According to r²SCAN+rVV10, LaGeBi (Cmcm) has an elongation of the equilibrium shape of 1.04, a flatness of the equilibrium shape of 1.129, a share of the equilibrium shape on its main form of face of 20 %, a mean surface energy of the equilibrium shape of 0.87 J/m², a formation energy of a 5 nm particle of -0.650 eV per atom and a sphericity of the equilibrium shape of 0.96.
At the r²SCAN+rVV10 level, Pd3 Ta3 Te14 (No. 11) shows a volume of 27.4 Å³/atom.
According to r2SCAN meta-GGA, B7 Fe2 (No. 55) has a volume of 7.2 Å³/atom.
According to r2SCAN meta-GGA, Cu1 Ir2 Tm2 (No. 71) has a volume of 18.7 Å³/atom.
According to HSEsol, Al7 Bi1 In24 N32 (No. 1) has a calculated band gap with spin-orbit coupling of 1.02 eV, a density of 6.66 g/cm³ and an energy above competing phases of 88 meV/atom.
According to r2SCAN meta-GGA, Co1 Cu3 P12 Si8 (No. 1) has a density of 3.29 g/cm³, an energy above competing phases of 34 meV/atom and a cohesive energy of 4.19 eV/atom.
At the r2SCAN meta-GGA level, Cu2 O4 Y1 (No. 15) shows a shear modulus of 71 GPa and a Young's modulus of 188 GPa.
At the r2SCAN meta-GGA level, Ni4 P2 Y1 (No. 136) shows a net moment of 0.00 μB/atom.
At the r2SCAN meta-GGA level, interstitial As in gamma-Ca2SiO4 shows a binding energy of one added As atom of -4.77 eV, a volume that one added As atom takes up of 16.9 Å³ and a change of the cell's net moment with one As atom added of 1 μB.
According to r2SCAN meta-GGA, Be7 Mn1 Sb16 Sn8 (No. 82) has a shear modulus of 31 GPa and a Young's modulus of 78 GPa.
According to r²SCAN+rVV10, Bi1 Te5 Y5 (No. 8) has an energy of formation of -1.57 eV/atom.
At the DFT-LDA level, Cd1 N2 Ti3 (No. 194) shows a bulk modulus of 183 GPa.